Calculated properties

otherwise H-terminated Si(001)-(2×1) with rebonded SB steps, reaction Si2H6(g) → Si2H5* + H* (dissociative adsorption) at the two atoms of the upper terrace's last dimer (bare Si and bare Si), surface cell area 4.73 nm² by transition-state theory on HSE06-D3(BJ)//r²SCAN+rVV10 with a CCSD(T) cluster correction (remark: r2SCAN+rVV10 missed its lab check on barriers; a bare dimer is flat rather than buckled in some state) -> log10 of the reaction rate per free site in s⁻¹ from the gas at 1 Torr and 400 °C 1.5, log10 of the reaction rate per free site in s⁻¹ from the gas at 1 Torr and 600 °C 1.5, log10 of the reaction rate per free site in s⁻¹ from the gas at 1 Torr and 800 °C 1.6, log10 of the reaction rate per free site in s⁻¹ from the gas at 1 Torr and 1000 °C 1.7